Heusler SnCo2V | DFT (PBEsol) | heat of formation -0.12 eV atom⁻¹
RbYS2 (R-3m) | r2SCAN meta-GGA | heat of formation -2.18 eV atom⁻¹
Ge5Si2C5 (Pm, No. 6) | DFT (PBEsol) | heat of formation 0.48 eV atom⁻¹
Si3Ge2C3 (Fmm2) | DFT-LDA | heat of formation 0.31 eV atom⁻¹